Q: What does r2SCAN+rVV10 give for neutral Ni on the Al site (12-fold site) in G-phase Al16Ni7Ti6 (29-atom cell, from the pure elements) (remark: doubtful: it includes the strain energy of another functional's geometry)?
A: The E_f is 0.45 eV.

Q: What does DFT (PBEsol) give for the (110) surface of Cu2STe (I-42d) (7.7 Å film)?
A: The mean density of states in a window of roughly ±0.2 eV centred on EF is 0.517 states/eV per atom.

Q: What does DFT (PBEsol) give for an orthorhombic CoSe2(010) slab (Pnnm) (17.2 Å film)?
A: The mean density of states in a window of roughly ±0.2 eV centred on EF is 0.554 states/eV per atom.

Q: What does TM give for the (010) face of zirconium niobium nickel phosphide (ZrNbNiP) (P21/m) (7.1 Å film)?
A: The workfunction is 3.82 eV.

Q: What does PET-OMat-S (machine-learned potential) give for an intermetallic Y3RhNi(010) slab (P21/m) (3.9 Å film)?
A: The surface energy per unit area is 0.88 J/m².

Task: estimate the r2SCAN+SOC result for the (100) surface of Zr5Ru (C2/m) (20.5 Å film).
Answer: workfunction 3.41 eV

Task: estimate the HSEsol result for a La-on-Hf substitution (site 1 of 2) in hafnium tantalum selenide (Hf4TaSe10) (P-1) (1 in 8).
Answer: mean density of states in a window of roughly ±0.4 eV centred on EF 0.178 states/eV per atom

Q: What does r2SCAN+rVV10 give for the neutral O self-interstitial in potassium thorium oxide (K4ThO4) (C2/m) (27-atom cell)?
A: The net spin magnetisation per cell is 2 μB and the largest on-site spin moment is 0.922 μB.